First-principles data

CaCu$_{2}$PSi (I4mm, No. 107) by PBEsol => resistivity times mean free path, ρλ (in the basal plane) 17.61 10⁻¹⁶ Ω m², resistivity times mean free path, ρλ (along c) 19.05 10⁻¹⁶ Ω m², Poisson's ratio (Hill average) 0.231, longitudinal speed of sound in a polycrystal 6.319 km/s, transverse speed of sound in a polycrystal 3.736 km/s, elastic Debye temperature 496.6 K
AgCu$_{3}$InMg (R3m, No. 160) by r2SCAN (remark: without LO-TO splitting) => top optical phonon 288 cm⁻¹
Ta2V2WCr (P4mm) by PET-OMat-S (machine-learned potential) (remark: without LO-TO splitting) => top optical phonon 292 cm⁻¹
Ag$_{2}$CuSi (P4/mmm, No. 123) by PBEsol => energy of formation 0.18 eV per atom
RbLiBr2 (Immm), external pressure of 3 GPa by HSE06+BSE => refractive index at 589 nm with excitons 1.867
Ge$_{2}$NiPtTi$_{2}$ (R3m, No. 160), +1% uniaxial strain along [0001] by HSE06 => calculated smallest direct gap 1.669 eV
GaLaZn (P4/nmm, No. 129) by r2SCAN => resistivity times mean free path, ρλ (along c) 54.68 10⁻¹⁶ Ω m²
N$_{7}$PSn$_{4}$ (R3, No. 146) by PBEsol => mean electron mass 0.39 electron masses
AlNiRuTa (P4mm, No. 99) by r2SCAN => volume 13.9 Å³ per atom
Ca$_{2}$O$_{3}$Zn (Immm, No. 71) by r2SCAN0 => calculated band gap 3.71 eV
FGaSe (R3m, No. 160), at 6 GPa by PET-OMAD-S+D3(BJ) (machine-learned potential) => volume 18.0 Å³ per atom
AlAsIn$_{3}$P$_{3}$ (Pmm2, No. 25) by r2SCAN => calculated band gap 1.26 eV
AlGa$_{2}$InP$_{4}$ (P$\bar{4}$m2, No. 115), +1% biaxial strain in the (001) plane, other dimensions held by PBEsol => calculated band gap 1.27 eV
Cu$_{2}$GeTe$_{4}$Zn (I$\bar{4}$2m, No. 121) by r2SCAN => lattice constant a 6.026 Å, lattice constant c 11.99 Å, density 5.918 g/cm³, mean distance to the nearest neighbour 2.580 Å, shortest distance from Ge to its first shell of neighbours 2.647 Å, longest distance from Ge to its first shell of neighbours 2.647 Å [observed: a = 5.954 Å (reported as stannite, Cu/Zn disorder likely, X-ray diffraction), density = 6.067 g/cm³ (stannite, 300 K, X-ray)]
AlHfNiPd (P6$_{3}$mc, No. 186) by r2SCAN => energy of formation -0.72 eV per atom
Sc2TeSe3 (P1), -4.5% biaxial strain in the (010) plane by SOGGA => energy relative to the unstrained cell 25.36 meV/atom, mean in-plane stress, positive in tension -3.935 GPa